First-principles data

With GW (G0W0 from PBE), we obtain for TaNbO5 in Pm (uniaxial strain ∥ [100]: -2.25%) a theoretical band gap of 2.9 eV.